DFT results

Mo4TeSe2S5, free-standing 2D crystal
functional: r²SCAN
remark: doubtful
ionization energy: 5.60 eV

Sr2YSbO6 (P21/c), (010) surface, 8.8 Å film
functional: r²SCAN
ionization energy: 5.90 eV

TaSe2H (R3m), sheet, 3 layers
functional: mBEEF
remark: doubtful
ionization energy: 6.07 eV

HfSn3S5Se3 (Pm), free-standing 2D crystal, 2 layers thick
functional: r²SCAN+D3(BJ)
remark: doubtful
ionization energy: 6.31 eV

(001) ordered In0.5Al0.5Se surface (C2/c), 9.8 Å thick layer
functional: HSE
ionization energy: 5.35 eV

(100) Na2CdTiO4 surface (I-4), 7.6 Å thick layer
functional: GGA-PBEsol
ionization energy: 5.78 eV

Hf3S2Se2Te2 (C2), free-standing 2D crystal, 2 layers thick
functional: mBEEF
ionization energy: 5.77 eV

ThOI2 (R3m), free-standing 2D crystal, 1L
functional: r²SCAN+D3(BJ)
ionization energy: 6.08 eV

(010) Mg2CdSe3 surface (Cc), 12.7 Å thick layer
functional: r²SCAN
ionization energy: 6.44 eV

HgPF6Br (P1), free-standing 2D crystal, 2 layers thick
functional: vdW-DF3-opt2
remark: doubtful
ionization energy: 10.21 eV

(010) Ta3O7F surface (Cmmm), 5.3 Å thick layer
functional: DFT-LDA
ionization energy: 6.10 eV

Ag2PdSnF8 (P-1), (110) surface, 3.7 Å film
functional: vdW-DF2
ionization energy: 6.97 eV